First-principles data

N12 run on Ag3SnSe4 [I-42m] finished: electronic DOS in a window of about ±0.4 eV centered on the Fermi energy = 0.552 states/eV per atom
r2SCAN run on HfZr2MoN4 [P3m1] finished: electronic DOS in a window of about ±0.4 eV centered on the Fermi energy = 0.504 states/eV per atom